DFT results

## Al2BeS4 (Fd-3m, #227)
r²SCAN results
calculated density: 2.76 g/cm³
decomposition energy ΔE_d (compound minus competing phases): 22 meV atom⁻¹
cohesive energy per atom: 4.48 eV/atom

## ScCa2Si2 (P4/mbm, #127)
r²SCAN results
calculated density: 2.52 g/cm³
decomposition energy ΔE_d (compound minus competing phases): 131 meV atom⁻¹
cohesive energy per atom: 4.05 eV/atom
DOS at E_F: 0.04 per eV per atom

## CrVAsO6 (P42nm)
r²SCAN results
calculated density: 5.29 g/cm³
cohesive energy per atom: 5.21 eV/atom

## KPO2F2 (potassium difluorophosphate) (P2_1/m, #11)
GGA-PBE results
calculated density: 2.14 g/cm³
decomposition energy ΔE_d (compound minus competing phases): -3 meV atom⁻¹
cohesive energy per atom: 4.65 eV/atom

## Ba2RuO6B (P4bm, #100)
r²SCAN results
calculated density: 6.04 g/cm³
decomposition energy ΔE_d (compound minus competing phases): 33 meV atom⁻¹
cohesive energy per atom: 5.74 eV/atom

## Bi4Zn2Y3Li (P6_3/mmc, #194)
r²SCAN results
calculated density: 7.61 g/cm³
cohesive energy per atom: 3.31 eV/atom
DOS at E_F: 0.127 per eV per atom

## Ag11MnO2 (C2/m, #12)
r²SCAN results
calculated density: 9.55 g/cm³
decomposition energy ΔE_d (compound minus competing phases): 23 meV atom⁻¹
cohesive energy per atom: 3.30 eV/atom
DOS at E_F: 0.30 per eV per atom

## PdNaRbH2 (P4/nmm, #129)
r²SCAN results
calculated density: 3.78 g/cm³
decomposition energy ΔE_d (compound minus competing phases): 53 meV atom⁻¹
cohesive energy per atom: 2.37 eV/atom

## CoMnC2O6 (P2_1/c, #14)
r²SCAN results
calculated density: 3.99 g/cm³
decomposition energy ΔE_d (compound minus competing phases): 2 meV atom⁻¹
cohesive energy per atom: 5.58 eV/atom

## Al2Bi3Te3Br6Cl3 (Cm, #8), no spin
r²SCAN+D4 results
calculated density: 4.54 g/cm³

## VSrLiF6 (P-31c, #163)
r²SCAN+U results
calculated density: 3.52 g/cm³
decomposition energy ΔE_d (compound minus competing phases): 10 meV atom⁻¹

## Cs2CaPt2 (Ibam)
GGA-PBE results
calculated density: 5.81 g/cm³
decomposition energy ΔE_d (compound minus competing phases): 345 meV atom⁻¹
cohesive energy per atom: 3.10 eV/atom

## LiRb2AsS4 (I-42m, #121)
r²SCAN+rVV10 results
calculated density: 3.11 g/cm³
decomposition energy ΔE_d (compound minus competing phases): 21 meV atom⁻¹
cohesive energy per atom: 3.34 eV/atom

## HfLuBO5 (C2/c, #15)
r²SCAN results
calculated density: 8.35 g/cm³
decomposition energy ΔE_d (compound minus competing phases): 179 meV atom⁻¹
cohesive energy per atom: 7.22 eV/atom

## rock-salt yttrium(III) nitride (Fm-3m, #225)
r²SCAN results
calculated density: 5.82 g/cm³
decomposition energy ΔE_d (compound minus competing phases): -334 meV atom⁻¹
cohesive energy per atom: 6.41 eV/atom
expt.: density 5.89 g/cm³ (X-ray density), cohesive energy 1197 kJ/mol, or 6.203 eV per atom (heats of formation)

## CoScSb (Pnma, #62), no spin
r²SCAN results
calculated density: 7.04 g/cm³
cohesive energy per atom: 4.35 eV/atom
DOS at E_F: 1.00 per eV per atom

## C2SF6 (P2_1/m, #11)
r²SCAN+D4 results
calculated density: 2.33 g/cm³
decomposition energy ΔE_d (compound minus competing phases): 550 meV atom⁻¹

## KAsF6 (potassium hexafluoroarsenate(V)) (R-3, #148)
r²SCAN results
calculated density: 3.43 g/cm³
cohesive energy per atom: 3.77 eV/atom

## CaO2 (calcium dioxide) (Pna2_1, #33)
r²SCAN results
calculated density: 3.22 g/cm³
decomposition energy ΔE_d (compound minus competing phases): -2 meV atom⁻¹
cohesive energy per atom: 4.75 eV/atom
expt.: CaO2 (I4/mmm): density 3.23 g/cm³

## TaCsB2O6 (Pmn2_1, #31)
r²SCAN+rVV10 results
calculated density: 4.98 g/cm³
decomposition energy ΔE_d (compound minus competing phases): -19 meV atom⁻¹
cohesive energy per atom: 6.70 eV/atom

## NbNa3Se4 (Pmn2_1, #31)
GGA-PBE results
calculated density: 2.99 g/cm³
cohesive energy per atom: 3.56 eV/atom

## InPt2Pa (P6_3/mmc, #194)
r²SCAN results
calculated density: 14.97 g/cm³
decomposition energy ΔE_d (compound minus competing phases): 27 meV atom⁻¹
cohesive energy per atom: 5.95 eV/atom
DOS at E_F: 0.73 per eV per atom

## Lu3O4I (Cmcm)
r²SCAN results
calculated density: 9.59 g/cm³
decomposition energy ΔE_d (compound minus competing phases): 147 meV atom⁻¹
cohesive energy per atom: 6.56 eV/atom

## V2O3F (Cmcm)
r²SCAN+U+rVV10 results
calculated density: 4.49 g/cm³
decomposition energy ΔE_d (compound minus competing phases): 4 meV atom⁻¹
expt.: V2O3F (rutile, P42/mnm): density 4.57 g/cm³ (X-ray density, X-ray cell)